| formula | symmetry | case | functional | remark | result |
|---|---|---|---|---|---|
| VSiC2 | P3m1 | Al substituting for Si, 1 in 9 | PBE | - | electronic density of states near the Fermi level (within about 0.4 eV) 0.510 states/eV per atom; spin polarization near the Fermi level 21.88 %; maximum spin magnetic moment on a single atom 0.580 μ_B |
| ZrTiSe4 | - | sheet | PBE+SOC | doubtful: the average over energy may be far from the value at the Fermi level itself, and can even change the other way | electronic density of states near the Fermi level (within about 0.4 eV) 0.199 states/eV per atom |
| NbS$_{8}$W$_{3}$ | Pmm2 | neutral W vacancy (site 2 of 3), 24-atom supercell | r2SCAN+D3(BJ)-ATM+SOC | - | electronic density of states near the Fermi level (within about 0.4 eV) 0.509 states/eV per atom |
| MoSe$_{4}$Ta | P$\bar{6}$m2 | neutral Se vacancy (next to 3 Mo), 24-atom supercell | LDA | - | electronic density of states near the Fermi level (within about 0.4 eV) 0.495 states/eV per atom |
| MoS$_{2}$Te$_{2}$W | Pm | As atom occupying a S lattice site (site 4 of 4), with 12.5% arsenic | vdW-DF | doubtful: it relaxed to a cell whose proportions differ from the given one's by over 8% | electronic density of states near the Fermi level (within about 0.4 eV) 0.350 states/eV per atom |
| ordered Zr$_{0.25}$Ti$_{0.75}$N | Cmmm | vanadium atom occupying a Zr lattice site, 1/4 substitution | r2SCAN | - | electronic density of states near the Fermi level (within about 0.4 eV) 0.398 states/eV per atom; spin polarization near the Fermi level -3.35 %; M$_{tot}$ per cell 1.01 μ_B; maximum spin magnetic moment on a single atom 1.446 μ_B |
| COWZr | R3m | Ti atom occupying a Zr lattice site, 1/7 substitution | r2SCAN | - | electronic density of states near the Fermi level (within about 0.4 eV) 0.294 states/eV per atom |
| NbSSe$_{3}$W | P3m1 | neutral Nb vacancy, 24-atom supercell | GFN1-xTB (tight binding) | doubtful: it relaxed to a cell whose proportions differ from the given one's by over 8% | electronic density of states near the Fermi level (within about 0.4 eV) 0.514 states/eV per atom |